DFT results

[DFT-HSE06] Cd2Hg2Te3S (space group P1): mixing enthalpy with respect to I-42d CdHgS₂ and I-42d CdHgTe₂ = 17.13 meV per atom
[DFT-HSE06] ordered Cd₀.₅Hg₀.₅Te₀.₁₂₅S₀.₈₇₅ (space group P1): mixing enthalpy with respect to I-42d CdHgS₂ and I-42d CdHgTe₂ = 15.49 meV per atom